Simulation summary

| Compound | Space group | Case | experimental value | Theory | Remark | Result |
|---|---|---|---|---|---|---|
| Pb8STe7 | P-1 | neutral Te-on-Pb antisite defect (site 4 of 4), supercell size: 32 atoms | - | DFT-HSE06 | - | theoretical largest spacing between adjacent energy levels near the Fermi level 0.762 eV; theoretical occupied-unoccupied gap 0.762 eV |
| strontium copper nickel fluoride (SrCuNiF6) | C2 | neutral interstitial F, supercell size: 27 atoms | - | DFT-PBEsol | - | theoretical largest spacing between adjacent energy levels near the Fermi level 0.675 eV; theoretical occupied-unoccupied gap 0.000 eV |
| Sb6S2Se4Te3 | P1 | neutral S vacancy (site 1 of 2), 30-atom cell | - | evGW@r2SCAN | doubtful | theoretical largest spacing between adjacent energy levels near the Fermi level 0.291 eV; theoretical occupied-unoccupied gap 0.291 eV |
| potassium sodium gallium iodide (K2NaGaI4) | P2/m | substitutional Se on the I site (next to 2 Ga, 3 K and 1 Na), dopant: Se, 12.5% | - | ωB97X | doubtful | theoretical largest spacing between adjacent energy levels near the Fermi level 4.838 eV |
| CaI2 | R-3m | - | CaI2 (P-3m1): band gap = 6.0 eV | r2SCAN+D3(BJ) | - | theoretical largest spacing between adjacent energy levels near the Fermi level 3.905 eV; theoretical occupied-unoccupied gap 3.905 eV |
| magnesium mercury zinc telluride (Mg2HgZn2Te5) | Imm2 | neutral Zn-on-Mg antisite defect, supercell size: 30 atoms | - | DFT-r2SCAN | - | theoretical largest spacing between adjacent energy levels near the Fermi level 1.299 eV; theoretical occupied-unoccupied gap 1.299 eV |
| rubidium rhodium cobalt sulfide (Rb2RhCo2S4) | Fmmm | substitutional Fe on the Co site, 1/8 substitution | - | HSE03 | - | theoretical largest spacing between adjacent energy levels near the Fermi level 1.286 eV; theoretical occupied-unoccupied gap 1.286 eV; net spin magnetization integrated over the cell 13 μB; maximum atom-resolved spin moment 2.349 μB |
| calcium yttrium zirconium oxide (CaY2ZrO6) | R3 | - | - | DFT-HSE06 | - | theoretical largest spacing between adjacent energy levels near the Fermi level 6.240 eV; theoretical occupied-unoccupied gap 6.240 eV |